DFT results

## amorphous WO3 with 4.1 OH per nm² (a model of tungsten's native oxide), reaction O-H* + Ru(EtCp)2 → O-Ru(EtCp)* + EtCpH (Ru(EtCp)2 = bis(ethylcyclopentadienyl)ruthenium) at a full inhibitor layer of trimethoxy(propyl)silane (bound by Si(nPr)(OMe)3 + H* → SiC5H13O2* + CH4O; 2.0 per nm²), less one molecule per cell,, 1.46 nm² cell, gas at 10 Pa
transition-state theory on HSE06-D3(BJ)//r²SCAN+rVV10 results
remark: not checked against measurements; from a constrained structure, not a true saddle; one patch of a glass that a learned potential made; with estimated vibrations
log10 of the net rate per site in s⁻¹ at 150 °C, for this reaction in the absence of competing ones: -5.9
log10 of the net rate per site in s⁻¹ at 250 °C, for this reaction in the absence of competing ones: -3.9
log10 of the net rate per site in s⁻¹ at 350 °C, for this reaction in the absence of competing ones: -2.9

## reaction NiCp(NO)* → Ni(cyclo[CCHCHCHCH])(NO)* + H* on Ni-terminated δ-Ni2Si(100) (axes b < a < c)
harmonic transition-state theory on r²SCAN+rVV10//rev-vdW-DF2 results
remark: the same calculation in rev-vdW-DF2 missed its lab check on barriers
log10(k1/s⁻¹), forward step, T = 200 °C: 4.2
log10(k1/s⁻¹), forward step, T = 300 °C: 5.9
log10(k1/s⁻¹), forward step, T = 400 °C: 7.1
log10 of the reverse reaction rate per site in s⁻¹ at unit coverages and 300 °C: 11.6
log10 of the fraction of gas-phase collisions with the surface that lead to reaction at 300 °C: 0.0

## 12-cation-layer free-standing (110) slab of NaCl-type AlN (Fm-3m), without adsorbed species
r²SCAN+rVV10 results
remark: not checked against measurements
E_surf (mean of both faces): 3.82 J/m²
E − E_bulk(wurtzite, P63mc): 745.2 meV per cation
energy of the crystal that it was cut from relative to the bulk wurtzite (P63mc) phase: 289.1 meV per cation
absolute vacuum-level difference between the two surfaces: 0.00 eV

## α-O5V2 (space group Pmmn)
RPBE//rev-vdW-DF2 results
remark: not checked against measurements; has imaginary modes
harmonic-phonon reaction enthalpy for formation from solid V and O2 gas (298 K, 1 bar): -2.137 eV atom⁻¹

## the reaction H2O* + O* → 2 OH* on Rh(111)
rev-vdW-DF2 results
O–H distance in the transition state, breaking bond: 1.32 Å
TS H···O distance (bond formation): 1.14 Å
ν_imag of the transition state (magnitude, slab frozen): 608 1/cm
Q_ads^TS (Bader, net): -0.81 e
ΔZPE‡ (forward): -0.10 eV

## the aqueous equilibrium [BF2(OH)(H2O)] ⇌ [BF2(OH)2]⁻ + H⁺
PBE0-D3(BJ)/SMD//B3LYP-D4 with no outer waters and a literature proton hydration energy results
remark: the same calculation in ωB97M-V/SMD missed its lab check; the method's mean absolute error on like measurements is 4.1 log units
acid dissociation exponent at 25 °C: 0.4

## gas-phase dissociative ionization e⁻ + GaMe2(iPr) → GaMe(iPr)⁺ + CH3 + 2 e⁻
CCSD(T)//ωB97X-D3(BJ) results
remark: not checked against measurements
0 K thermochemical threshold energy: 9.06 eV

## β-N4Si3, arsenic dopant on a nitrogen site (As_N), charge -1, spin 1/2, on the N site with 3 Si at a mean 1.74 Å, about C1 symmetry, nucleus: As with 3 Si at 2.15 to 2.25 Å, part of the defect, 2.25 Å from the atom with the most spin
HSE results
remark: this charge is never the stable one; the isotropic part lacks core polarization; in a test radical the isotropic part was over 25% off the all-electron value
⁷⁵As A-tensor principal value closest to zero: 8.83 MHz
intermediate-magnitude principal value of the ⁷⁵As hyperfine tensor: 9.18 MHz
arsenic-75 hyperfine tensor eigenvalue with the largest absolute value: 15.4 MHz

## two-atom system of uncharged Be and Ga in free space, lowest-energy spin-unrestricted solution found
scalar-relativistic PBE0 results
remark: unlike r2SCAN's
net unpaired electron count at an internuclear distance of 1.8 Å: 1

## Fe (space group Im-3m), interstitial nitrogen atom (N_i), FM, at 1 bar N2, compound formation neglected
r²SCAN on rescaled RPBE geometries results
remark: the same calculation in RPBE missed its lab check on heats of solution; this functional tends to overestimate metals' moments; beyond the dilute limit, so only a formal value
log10 of the equilibrium concentration of dissolved N in atoms per host atom at 100 °C: 0.3
log10 of the equilibrium concentration of dissolved N in atoms per host atom at 400 °C: -1.6

## gaseous Os(OH)4, name: tetrahydroxoosmium
r²SCAN-D4//ωB97X-D3(BJ) results
remark: a ground state's spin is unsure
singlet–triplet splitting ΔEST (singlet minus triplet, no ZPE): 0.23 eV
Eel(quintet) − Eel(triplet): 0.14 eV

## adsorbate-free Ir(111), Cl atom (bonded to 3 Ir of the surface) of reacted SiCl2 (split into ClSi (on Ir) and Cl (on Ir)), at a coverage of 0.98/nm²
r²SCAN ΔSCF on r²SCAN+rVV10 geometries results
remark: its lab check passed, but had no case like this; other products may be lower
Cl 2p3/2 BE (vs. EF, one-point calibration to experiment): 198.72 eV

## the reaction SiClOH* → SiOH* + Cl* on Si-terminated Mo5Si3(110)
rev-vdW-DF2 results
Si–Cl distance in the transition state, breaking bond: 2.96 Å
ν_imag of the transition state (magnitude, slab frozen): 97 1/cm
Q_ads^TS (Bader, net): -0.56 e
ΔZPE‡ (forward): -0.02 eV

## α-cristobalite SiO2(101) with 4.9 single Si-OH groups per nm², reaction O-Hf(NEtMe)3* → O-Hf(NEtMe)(NMeCHMe)* + HNEtMe (hydrogen transfer between ligands; following O-H* + Hf(NEtMe)4 → O-Hf(NEtMe)3* + HNEtMe; the grafted Hf is bonded to one O and one OH of the surface), 1.63 nm² slab cell
transition-state theory on ωB97M-V//r²SCAN+rVV10 results
remark: not checked against measurements; the products lie above the transition state
log10 of the rate constant in s⁻¹ at 100 °C: -7.1
log10 of the rate constant in s⁻¹ at 200 °C: -2.9
log10 of the rate constant in s⁻¹ at 300 °C: -0.1
log10 of the rate constant in s⁻¹ at 400 °C: 1.9

## Ti (space group P63/mmc), in shear on (0001) along [2-1-10], other stresses relaxed
r²SCAN results
remark: in r2SCAN the structure is unstable, or nearly so, even before it's strained
separation of the neighboring titanium atoms pulled apart most when sheared to 17.5% strain: 3.122 Å
separation of the neighboring titanium atoms pulled apart most when sheared to 21% strain: 3.184 Å

## otherwise clean Si (001)-2×1 surface with +1.5% in-plane lattice strain, reaction SiH2* → SiH* + H* (decomposition of an adsorbed fragment; the group's H moves to a surface Si atom that is bonded to its site) bridging neighbouring atoms of two dimers in one row (Si and Si), 2.44 nm² slab cell
RPBE//r²SCAN+rVV10 results
remark: not checked against measurements; a bare dimer is flat rather than buckled in some state; on this stretched face a flat dimer may be lower
ΔEr (product at best site found): -0.49 eV

## antipolar orthorhombic (Pbca) ZrO2 doped with 6.25 cat.% Ce, in-plane lattice fixed to the polar phase's (111) plane at -1% biaxial strain, most stable orientation of this phase, one Zr30Ce2O64 special quasirandom structure
r²SCAN+rVV10 results
average effective coordination number of Ce: 6.8
mean bond length around Ce: 2.258 Å
average effective coordination number of Zr: 6.8
mean bond length around Zr: 2.146 Å
average effective coordination number of O: 3.4
mean bond length around O: 2.149 Å

## cubic BP, oxygen dopant on a phosphorus site (O_P), 1×10²⁰ cm⁻³ of defects in the +1 charge state, neglecting phonon-carrier scattering
r²SCAN + T-matrix and Boltzmann transport results
remark: this method missed its lab check on dopants that give free carriers
reduction in lattice thermal conductivity at room temperature: 55 %
extra thermal resistivity at room temperature: 2.6 m K/kW

## Sr:ZrO2 in the antipolar Pbca phase, 3.12 cation% Sr, with compensating V_O on 1.56% of O sites, in-plane lattice fixed to the polar phase's (111) plane at +3% biaxial strain, most stable orientation of this phase, one Zr31SrO63 special quasirandom structure
DFT-LDA results
remark: not checked against measurements
shortest pseudocubic lattice parameter: 5.078 Å
intermediate axis length of the pseudocubic unit cell: 5.111 Å
longest pseudocubic lattice parameter: 5.284 Å

## amorphous indium gallium oxide with an atomic In:Ga ratio of 1:2, Ga atom (with a share of the trapped electrons; neighbours O at 1.87, 1.89 and 1.93 Å; nearest metal In at 2.69 Å; 4.56 Å from the defect) at interstitial H (charge -1; as a hydroxyl; nearest metals Ga at 2.5 Å, In at 2.6 Å, Ga at 2.6 Å, In at 2.8 Å and Ga at 2.9 Å)
LAK ΔSCF on r²SCAN geometries results
remark: not checked against measurements; a learned potential made the glass; metals trap two of the electrons, and in HSE06 such forms are almost never as stable as charge +1; includes a lasting rearrangement of the glass; without the cell's charged background, about 0.2 eV higher per unit of positive charge
core-electron binding energy shift ΔCEBE of Ga 2p from the Ga mean in the defect-free film: -0.30 eV

## PdSiY (space group Pmmn), DFT-r2SCAN optimised structure, a0 < c0 < b0
r²SCAN + SOC + Boltzmann transport with a constant relaxation time results
remark: the same calculation in r2SCAN missed its lab check on Hall coefficients for a constant mean free path; a component's sign depends on the scattering that is assumed; so anisotropic that a polycrystal's value can lie far from the mean
295 K ordinary Hall coeff. (low field, B along a, − for electrons, + for holes): 4.25 ×10⁻¹⁰ m³/C
295 K ordinary Hall coeff. (low field, B along b, − for electrons, + for holes): 13.9 ×10⁻¹⁰ m³/C
295 K low-field ordinary Hall coefficient (B along c, electrons negative, holes positive): 3.64 ×10⁻¹⁰ m³/C
ordinary Hall effect (OHE) coefficient averaged over orientations at 295 K (weak field, negative for electrons): 7.27 ×10⁻¹⁰ m³/C

## 6-atom Mo cluster on bare W-terminated WC(0001), lowest-energy isomer identified, without surface reaction
RPBE results
remark: the same calculation in r2SCAN+rVV10 missed its lab check; a larger cell may hold a lower, longer shape
energy released per atom when isolated adatoms aggregate into the cluster (positive if exothermic): 0.45 eV
detachment energy of one atom to an isolated adatom: 0.64 eV
formation energy per atom relative to the bulk metal: 0.83 eV
per-atom atomization energy of the supported cluster, to free atoms and the bare surface: 4.82 eV
fragmentation energy into adsorbed clusters of 4 and 2 atoms: 0.69 eV
fragmentation energy into adsorbed clusters of 3 and 3 atoms: 1.17 eV

## yttrium- and cerium-doped Pca2_1 ZrO2 with the two dopants on 6.25% and 3.12% of the cation sites respectively and 1.56% of the O sites vacant for charge compensation, zero stress, single Zr29Y2CeO63 SQS, homogeneous polarization switching via Pbcm, O ions crossing the cation planes
r²SCAN results
remark: the same calculation in r2SCAN+rVV10 missed its lab check; real films switch at far lower fields
intrinsic coercive field from the maximum slope of the switching path, forward: 14.3 MV/cm
intrinsic coercive field from the maximum slope of the switching path, backward: 17.2 MV/cm

## vacuum-separated HfO2 (110) slab containing 6 cation planes and constructed from the tetragonal structure (space group P42/nmc), hkl in the 3.6 × 3.6 × 5.2 Å cell setting, 2 NH3/26 Å² adsorbed on each face
PBEsol on r²SCAN+rVV10 geometries results
remark: not checked against measurements
bulk energy of the parent phase with respect to monoclinic P21/c bulk: 134.8 meV per cation

## dissociative attachment process e + AlFCl → F⁻ + AlCl in the gas phase
r²SCAN-D4//ωB97X-D3(BJ) results
remark: not checked against measurements
0 K thermochemical threshold energy: 1.62 eV

## 4H-CSi, niobium dopant on a silicon site (Nb_Si), 4H structure, k site of the Si sublattice, defect charge +1, 1e20 defects per cm³, phonon-carrier scattering excluded, isotropic average
PBEsol (partly with r²SCAN force constants) + T-matrix and Boltzmann transport results
remark: the same calculation in r2SCAN missed its lab check on dopants that give free carriers; the defect's scattering is probably a little low; from a small supercell, whose images affect the defect strongly
κL at 200 K: 249 W/m·K
κL at 400 K: 120 W/m·K
κL at 600 K: 82.9 W/m·K

## the Σ25 (710)[001] symmetric tilt grain boundary in bcc Mo
GGA-PBEsol results
remark: not checked against measurements
interfacial work of separation: 5.41 J/m²

## amorphous indium zinc oxide with an atomic In:Zn ratio of 1:3, In atom (bonded to 4 O; to 5 O without the defect; 2.45 Å from the defect) at an O vacancy (charge +2; the missing O was bonded to 4 In; nearest metals In at 2.2 Å, In at 2.5 Å, In at 2.6 Å, In at 2.6 Å and Zn at 2.9 Å)
r²SCAN results
remark: such values missed their lab check, which had only other elements; a learned potential made the glass
¹¹⁵In NQCC (C_Q): 120 MHz
electric field gradient asymmetry parameter: 0.74

## bare W(110), reaction [S]* + Mo(PhEt)2 → [S]Mo(PhEt)* + PhEt (Mo(PhEt)2 = bis(ethylbenzene)molybdenum) at a full inhibitor layer of butanethiol (bound by BuSH → C4H9* + S* + ½ H2; 2.7 per nm²), 1.48 nm² cell
optB88-vdW//r²SCAN+rVV10 results
remark: not checked against measurements; from a constrained structure, not a true saddle
ΔE‡ (from the adsorbed state): 2.38 eV

## the reaction CH3CHCH2* → CH3CHCH* + H* on Al/Ni-terminated NiAl(110)
harmonic transition-state theory on optB88-vdW//rev-vdW-DF2 results
remark: the same calculation in rev-vdW-DF2 missed its lab check on barriers
log10(k1/s⁻¹), forward step, T = 200 °C: 4.7
log10(k1/s⁻¹), forward step, T = 300 °C: 6.0
log10(k1/s⁻¹), forward step, T = 400 °C: 7.0
log10 of the reverse reaction rate per site in s⁻¹ at unit coverages and 300 °C: 6.4
log10 of the fraction of gas-phase collisions with the surface that lead to reaction at 300 °C: -8.0

## gas-phase reaction Sn(hfac)2 + H2O → Sn(OH)(hfac) + Hhfac, hfac: hexafluoroacetylacetonato
r²SCAN-D4//PBE0-D3(BJ) results
remark: not checked against measurements; the saddle lies below the separated products; the barrier from the reactants' complex may be much higher
Δ‡H (one step, 298 K, from separated reactants): 33.2 kJ mol⁻¹

## CGaV2 MAX phase, crystal structure from r2SCAN
HSE06 + Boltzmann transport with a constant mean free path results
remark: the same calculation in r2SCAN missed its lab check
295 K ordinary Hall coeff. (low field, B along a, − for electrons, + for holes): -1.77 ×10⁻¹⁰ m³/C
295 K low-field ordinary Hall coefficient (B along c, electrons negative, holes positive): 0.888 ×10⁻¹⁰ m³/C
ordinary Hall effect (OHE) coefficient averaged over orientations at 295 K (weak field, negative for electrons): -0.886 ×10⁻¹⁰ m³/C